{"compound": "orthorhombic Mn4Ir2Rh4Pt2Al3Ga", "space_group": "Fmm2", "method": "r2SCAN", "density of states N(E) averaged over approximately E_F ± 0.4 eV [states/eV per atom]": 0.219, "spin polarisation in the vicinity of the Fermi level [%]": 51.59, "maximum local spin moment [μ_B]": 3.865}
{"compound": "trigonal AlIn2Si3C3N3", "space_group": "P31m", "method": "RPA@r2SCAN", "mixing energy relative to AlSiCN and InSiCN in the P3m1 structure [meV atom⁻¹]": -8.783}